Simulation summary

At the r2SCAN level, a (110)-oriented surface of Mn4TiV5 (space group P4/mmm) (8.1 Å thick) shows a work function φ of 4.68 eV.
According to vdW-DF2, a (10-10)-oriented surface of Al3CuGa2Y3 (space group P-62m) (17.9 Å thick) has a work function φ of 3.54 eV.
According to MVS, the (001) surface of Hf2Ir (space group I4/mmm) (5.2 Å film) (remark: doubtful) has a work function φ of 3.66 eV.
According to vdW-DF-cx, the (010) surface of Al2VO5 (space group Cmcm) (9.3 Å film) has a work function φ of 4.75 eV.
According to TM, a 2D slab of PtS6SnTa (remark: doubtful) has a work function φ of 5.19 eV.
According to HISS, a (001)-oriented surface of CuHfSi4Zr (space group Cmcm) (3.7 Å thick) has a work function φ of 4.44 eV.
At the r2SCAN level, a sheet of TaSn3S4Se4 (space group Pm) (3 layers) shows a work function φ of 5.54 eV.
According to vdW-DF3-opt2, a (110)-oriented surface of CuPd3Pt2 (space group P4/mmm) (7.8 Å thick) has a work function φ of 5.52 eV.
According to HSE06, a (100)-cut slab of Ag2Pd5Sc (t_film ≈ 8 Å, surface ∥ parent {110}_tet) has a work function φ of 4.51 eV.
At the r2SCAN level, the (100) surface of Sc2Zn2Al (space group P4/mbm) (6.7 Å film) shows a work function φ of 3.28 eV.
At the r2SCAN+rVV10 level, a (100)-oriented surface of AlCo3Ti2 (space group Cmmm) (6.2 Å thick) (remark: doubtful) shows a work function φ of 4.59 eV.
According to PBEsol, a (101)-oriented surface of Au5Cu4Mg (space group P4/mmm) (12.4 Å thick) has a work function φ of 4.59 eV.
According to PBEsol, a (001)-cut slab of Co3Ni2Pt (~10 Å thick, outermost Co replaced by Cu) has a work function φ of 4.88 eV.
At the rev-vdW-DF2 level, a (110)-oriented surface of CGeSi (space group I41md) (3.6 Å thick) shows a work function φ of 4.67 eV.
According to vdW-DF-C09, a (110)-oriented surface of InMgRhZr (space group F-43m) (11.6 Å thick) has a work function φ of 3.49 eV.
According to r2SCAN, a (001)-oriented surface of Hf2N4Sc3 (space group C2/m) (13.4 Å thick) has a work function φ of 3.70 eV.